LDA run on SnGe3Si8 in P1, In substituting for Si (site 2 of 8), 1 in 16 finished: calculated energy of the lowest unoccupied state relative to the highest occupied state = 0.000 eV
optB88-vdW run on Td-tungsten diselenide, Sb_Se (site 4 of 4), with 12.5% antimony finished: calculated energy of the lowest unoccupied state relative to the highest occupied state = 0.000 eV
HSE06 run on FeCl3, Zr substituting for Fe in a sheet, 1 in 8 finished: calculated energy of the lowest unoccupied state relative to the highest occupied state = 0.635 eV, M_tot per cell = 5.996 μ_B, maximum site-projected spin moment = 4.095 μ_B
HSE06 run on ordered InAs₀.₂₅P₀.₇₅ in P4̄3m, In_As⁰, 32-atom host supercell finished: calculated energy of the lowest unoccupied state relative to the highest occupied state = 0.000 eV
r2SCAN+rVV10 run on hexagonal graphite (carbon), Va_C⁰ (site 2 of 2), 48-atom host supercell finished: calculated energy of the lowest unoccupied state relative to the highest occupied state = 0.000 eV
PBE run on CdTe (cadmium telluride) in C2, Al_Cd (site 2 of 2), -1.5% (101̄0) epitaxial strain, dopant fraction 1/12 finished: calculated energy of the lowest unoccupied state relative to the highest occupied state = 0.000 eV
HSE06 run on ordered AlP₀.₅As₀.₅ in P4̄m2, Va_As⁰, 64-atom host supercell finished: calculated energy of the lowest unoccupied state relative to the highest occupied state = 0.631 eV, M_tot per cell = 1 μ_B, maximum site-projected spin moment = 0.041 μ_B
HSE06@PBE run on Si₃H, Va_H⁰ in a sheet, 32-atom host supercell finished: calculated energy of the lowest unoccupied state relative to the highest occupied state = 0.972 eV, M_tot per cell = 1 μ_B, maximum site-projected spin moment = 0.221 μ_B